{"formula": "rearranged form of amorphous HfO2 with F, then modified (O replaced by 2 F: 1.7 per nm²)", "case": "recoil ejection of HfF from the surface, kick along the outward normal to the group HfF as a whole, which has 1 Hf-O and 6 Hf-F bonds to the surface and whose Hf lies 1.76 Å below the highest atom, 1.19 nm² cell at 0 K, one trajectory after a recoil of 16.27 eV, the departing fragment being the kicked atoms with any ligands that hung on them, less any that have broken away", "xc": "r2SCAN molecular dynamics", "remark": "may be off, as the trajectory didn't conserve energy well; a learned potential made the glass", "kinetic energy of the departing fragment along the normal (at 14.39 fs) [eV]": 14.80, "kinetic energy of the departing fragment along the normal (at 28.76 fs) [eV]": 11.74, "kinetic energy of the departing fragment along the normal (at 43.95 fs) [eV]": 8.14, "kinetic energy of the departing fragment along the normal (at 63.66 fs) [eV]": 4.78, "kinetic energy of the departing fragment along the normal (at 88.55 fs) [eV]": 3.62, "kinetic energy of the departing fragment along the normal (at 115.1 fs) [eV]": 3.05}